Calculated properties

compound	space group	case	theory	remark	result	expt.
rhombohedral zinc silicon nitride (ZnSiN₂)	R3̄m	-	GLLB-SC	-	hole effective mass (harmonic mean over directions) 0.689 m₀	-
chalcopyrite magnesium silicon phosphide	-	-2.25% strain along [001], no Poisson relaxation	PBEsol	-	E(ε) − E(0) 2.593 meV per atom; uniaxial stress (tension positive) -1.766 GPa	-
CaSc2ZrO6	R3	at 5 GPa	PBEsol	-	calculated bandgap 4.4 eV	-
WVS2Se2	P-6m2	-	HSE06+D3(BJ)	-	elastic tensor component C44 24.89 GPa; largest on-site spin moment 1.120 μB; Voigt-Reuss-Hill Poisson ratio ν_VRH 0.217	-
Mg3Zn2HgS6	P3m1	-	B3PW91	-	volume 22 Å3/atom	-
Sc4ZrC4	I4/m	-	PBEsol	-	ΔEf -0.5 eV per atom	-
orthorhombic TiPd₂	Immm	-	PBEsol	-	ΔEf -0.6 eV per atom	-
tetragonal Mg₂ZnN₂	I4/mmm	+1% uniaxial strain parallel to [100]	r2SCAN	-	mean κ_lat (T = 300 K) 16.74 W/m·K; lattice contribution to the thermal conductivity normal to the c axis at room temperature 14.63 W/m·K; κL along the c axis at room temperature 20.98 W/m·K; average lattice thermal conductivity of the isotopically pure crystal at room temperature 17.80 W/m·K	-
AlB4N5	Imm2	+1% biaxial strain in the (001) plane	HSEsol	-	calculated minimum vertical band gap 4.558 eV	-
ferroelectric LiNbO3	R3c	-	rSCAN	-	calculated minimum vertical band gap 4.037 eV	smallest direct gap = 4.0 eV (single crystal, 298 K, direct transition)
WSe3	Pm-3m	+0.8% biaxial strain in the (001) plane	r2SCAN	doubtful: the k-mesh, or the interpolation on it, may be too coarse	shortest W–neighbor distance in the first coordination shell 2.447 angstrom; out-of-plane strain normal to (001) -0.517 %	-
trigonal InAl₂P₂N	P3m1	-	PET-OMAD-S (machine-learned potential)	-	volume 19 Å3/atom	-
cristobalite-type PNO	I2₁2₁2₁	-	PBEsol	-	Debye temperature from elastic constants 622.4 K	-
hexagonal CaCuAl	P6̄2m	-	r2SCAN	-	volume 20 Å3/atom	-
monoclinic LaYTl₂Te₃S	Pm	-	LDA	-	calculated bandgap 1.0 eV	-
PdFeOTe	P4/nmm	-	optB88-vdW+U	-	calculated bandgap 0.0 eV	-
rhombohedral Al₂B₃N₅	R3m	pressure: 20 GPa	HSE06	-	calculated minimum vertical band gap 5.043 eV	-
trigonal SrInO₆I	P312	-	PBEsol	-	Debye temperature from elastic constants 370.6 K	-
monoclinic Na₂YInO₄	P2/m	-	PBEsol	-	static dielectric constant 13	-
tetragonal SrAuZnSi₂	I4̄m2	-	r2SCAN	-	ΔEf -0.5 eV per atom	-
tetragonal ScAuAg₂	I4/mmm	-	rSCAN	-	ΔEf -0.4 eV per atom	-
monoclinic CaAg₂P	Cm	-	PBEsol	-	volume 22 Å3/atom	-
YScO3	Imma	-	PBEsol	without LO-TO splitting	highest optical phonon frequency at Γ 695 cm-1	-
SnSi2Ge	Cm	-	PBEsol	-	highest zone-center phonon frequency of the computed cell 456.5 cm-1; mixing energy relative to SnSi₃ and SnGe₃ in the Cm structure 9.501 meV per atom	-